Calculated properties

Calculations on isopropoxodimethylaluminium adsorbed on a full inhibitor layer of butanethiol (bound by BuSH → C4H9S* + ½ H2; 6.1 per nm²) on bare copper(111) (surface cell area 1.48 nm²) with r2SCAN+rVV10 (remark: not checked against measurements) yield a molecular adsorption energy, E(surface + molecule) − E(surface) − E(molecule) of -0.38 eV.
With rev-vdW-DF2//r2SCAN+rVV10, we obtain for H2O adsorbed on a full inhibitor layer of aniline (bound by aniline → C6H6N* + ½ H2; 4.5 per nm²) on pristine (100) surface of TiN (surface cell area 1.78 nm²) (remark: r2SCAN+rVV10 missed its lab check on layers' densities and losses) a molecular adsorption energy, E(surface + molecule) − E(surface) − E(molecule) of -1.13 eV.
With r2SCAN+rVV10, we obtain for tricarbonyl(trimethylenemethane)ruthenium adsorbed on a full inhibitor layer of butyltrihydroxysilane (bound by Si(nBu)(OH)3 + NH2* → SiC4H11O3* + NH3; 3.4 per nm²), less one molecule per cell, on amorphous Si3N4 with 4.3 NH2 and 4.3 NH per nm² (1.16 nm² cell) (remark: not checked against measurements; one patch of a glass that a learned potential made; the reference layer relaxed to a lower form; the slab has a lower form) a molecular adsorption energy, E(surface + molecule) − E(surface) − E(molecule) of -0.73 eV.
With r2SCAN+rVV10, we obtain for MoCl5 adsorbed on a full inhibitor layer of 3-hexyne (bound by hexyne → C6H9* + ½ H2; 3.3 per nm²) on bare Mo(110) (1.54 nm² cell) (remark: not checked against measurements; the adsorbed precursor is ionized, so this holds only at about one per cell) a molecular adsorption energy, E(surface + molecule) − E(surface) − E(molecule) of -1.66 eV.
Calculations on pentakis(dimethylamido)tantalum adsorbed on amorphous Al2O3 with 7.2 OH per nm² (1.11 nm² cell) with ωB97M-V//r2SCAN+rVV10 (remark: not checked against measurements; crowded by its periodic images; includes a rearrangement of the surface; one patch of a glass that a learned potential made; the slab has a lower form) yield a molecular adsorption energy, E(surface + molecule) − E(surface) − E(molecule) of -1.86 eV.
With optB88-vdW//r2SCAN+rVV10, we obtain for tetrakis(dimethylamido)titanium adsorbed on bare tungsten(110) (surface cell area 1.13 nm²) (remark: not checked against measurements) a molecular adsorption energy, E(surface + molecule) − E(surface) − E(molecule) of -3.23 eV.
Calculations on bis(ethylcyclopentadienyl)ruthenium adsorbed on a full inhibitor layer of butanal (bound by butanal + H* → C4H9O*; 3.0 per nm²), less one molecule per cell, on hydroxylated m-ZrO2(-111), bridging OH coverage 4.5 nm⁻² (surface cell area 1.33 nm²) with r2SCAN+rVV10 (remark: not checked against measurements) yield a molecular adsorption energy, E(surface + molecule) − E(surface) − E(molecule) of -1.14 eV.
With r2SCAN+rVV10, we obtain for H2O adsorbed on a full inhibitor layer of (dimethylamino)trimethylsilane (bound by SiMe3(NMe2) + H* → SiC3H9* + C2H7N; 2.8 per nm²) on Cu2O(100) with 5.6 bridging OH per nm² (a model of copper's native oxide) (1.43 nm² cell) (remark: this method missed its lab check on layers' densities and losses) a molecular adsorption energy, E(surface + molecule) − E(surface) − E(molecule) of -0.31 eV.
Calculations on tetrakis(dimethylamido)hafnium adsorbed on a full inhibitor layer of trichloro(propyl)silane (bound by Si(nPr)Cl3 → SiC3H7Cl* + 2 Cl*; 1.3 per nm²), less one molecule per cell, on bare ruthenium(0001) (surface cell area 1.57 nm²) with optB88-vdW//r2SCAN+rVV10 (remark: not checked against measurements; the inhibitors move aside, over an unknown barrier) yield a molecular adsorption energy, E(surface + molecule) − E(surface) − E(molecule) of -3.28 eV.
Calculations on trichloro(cyclopentadienyl)hafnium adsorbed on AlN(0001), with NH2 on three in four of the top Al atoms and NH3 on the rest (1.00 nm² cell) with optB88-vdW//r2SCAN+rVV10 (remark: not checked against measurements; the polar slab has an unscreened field) yield a molecular adsorption energy, E(surface + molecule) − E(surface) − E(molecule) of -0.76 eV.
Calculations on bis(ethylcyclopentadienyl)ruthenium adsorbed on a full inhibitor layer of methanesulfonic acid (bound by MeSO3H + OH* → CH3SO3* + H2O; 3.4 per nm²) on amorphous SiO2 with 4.1 OH/nm² (surface cell area 1.45 nm²) with HSE06-D3(BJ)//r2SCAN+rVV10 (remark: not checked against measurements; one patch of a glass that a learned potential made; the slab has a lower form) yield a molecular adsorption energy, E(surface + molecule) − E(surface) − E(molecule) of -0.84 eV.
Calculations on methoxo(methyl)bis(methylcyclopentadienyl)hafnium adsorbed on amorphous WO3 with 4.1 OH per nm² (a model of tungsten's native oxide) (1.46 nm² cell) with HSE06-D3(BJ)//r2SCAN+rVV10 (remark: not checked against measurements; one patch of a glass that a learned potential made) yield a molecular adsorption energy, E(surface + molecule) − E(surface) − E(molecule) of -1.48 eV.
Calculations on MoCl5 adsorbed on a full inhibitor layer of ethanol (bound by EtOH → C2H5O* + ½ H2; 4.2 per nm²) on bare platinum(111) (surface cell area 1.67 nm²) with rev-vdW-DF2//r2SCAN+rVV10 (remark: not checked against measurements; the reference layer relaxed to a lower form) yield a molecular adsorption energy, E(surface + molecule) − E(surface) − E(molecule) of -0.79 eV.
With optB88-vdW//r2SCAN+rVV10, we obtain for H2 adsorbed on amorphous Ta2O5 with 4.7 OH per nm², carrying the product of Mo(CO)6 → Mo(CO)5* + CO (1.27 nm² cell) (remark: not checked against measurements; one patch of a glass that a learned potential made; the slab has a lower form) a molecular adsorption energy, E(surface + molecule) − E(surface) − E(molecule) of -0.16 eV.
Calculations on MoO2Cl2 adsorbed on a full inhibitor layer of aniline (bound by aniline → C6H6N* + ½ H2; 2.0 per nm²), less one molecule per cell, on bare Co(0001) (1.47 nm² cell) with rev-vdW-DF2//r2SCAN+rVV10 (remark: not checked against measurements) yield a molecular adsorption energy, E(surface + molecule) − E(surface) − E(molecule) of -2.66 eV.
With HSE06-D3(BJ)//r2SCAN+rVV10, we obtain for tetrakis(dimethylamido)hafnium adsorbed on a full inhibitor layer of butanethiol (bound by BuSH + OH* → C4H9S* + H2O; 3.3 per nm²), less one molecule per cell, on amorphous HfO2 with 6.7 OH/nm² (surface cell area 1.19 nm²) (remark: not checked against measurements; one patch of a glass that a learned potential made) a molecular adsorption energy, E(surface + molecule) − E(surface) − E(molecule) of -0.96 eV.
With optB88-vdW//r2SCAN+rVV10, we obtain for Mo(CO)6 adsorbed on bare NiAl(110) (0.92 nm² cell) (remark: not checked against measurements) a molecular adsorption energy, E(surface + molecule) − E(surface) − E(molecule) of -0.39 eV.
With optB88-vdW//r2SCAN+rVV10, we obtain for tetrakis(dimethylamido)hafnium adsorbed on a full inhibitor layer of aniline (bound by aniline + OH* → C6H6N* + H2O; 3.6 per nm²) on wz-CoO(0001) with 5.7 bridging OH nm⁻², as a model of the native oxide on cobalt (surface cell area 1.40 nm²) (remark: not checked against measurements; this method nearly closes the oxide's gap) a molecular adsorption energy, E(surface + molecule) − E(surface) − E(molecule) of -1.03 eV.
With HSE06-D3(BJ)//r2SCAN+rVV10, we obtain for tetrakis(dimethylamido)molybdenum adsorbed on amorphous MoO3 surface bearing 4.1 OH groups per square nanometer, a model of the native oxide on Mo metal (surface cell area 1.46 nm²) (remark: not checked against measurements; one patch of a glass that a learned potential made) a molecular adsorption energy, E(surface + molecule) − E(surface) − E(molecule) of -3.05 eV.
With r2SCAN+rVV10, we obtain for TiCl4 adsorbed on amorphous TiO2 with 4.1 OH/nm² (surface cell area 1.46 nm²) (remark: not checked against measurements; one patch of a glass that a learned potential made; the adsorbed molecule has a nearly broken bond) a molecular adsorption energy, E(surface + molecule) − E(surface) − E(molecule) of -1.56 eV.
With optB88-vdW//r2SCAN+rVV10, we obtain for methylsilane adsorbed on Ge(100)-(2×1):H with one H per dimer atom (surface cell area 1.28 nm²) (remark: not checked against measurements) a molecular adsorption energy, E(surface + molecule) − E(surface) − E(molecule) of -0.32 eV.
Calculations on MoOCl4 adsorbed on a-Si2N2O surface with 1.7 NH2 nm⁻², 3.4 OH nm⁻² and 3.4 NH nm⁻² (surface cell area 1.18 nm²) with r2SCAN+rVV10 (remark: not checked against measurements; one patch of a glass that a learned potential made; the slab has a lower form) yield a molecular adsorption energy, E(surface + molecule) − E(surface) − E(molecule) of -1.14 eV.
With rev-vdW-DF2//r2SCAN+rVV10, we obtain for MoOCl4 adsorbed on bare WC(0001), ending in W (surface cell area 0.88 nm²) (remark: not checked against measurements) a molecular adsorption energy, E(surface + molecule) − E(surface) − E(molecule) of -3.64 eV.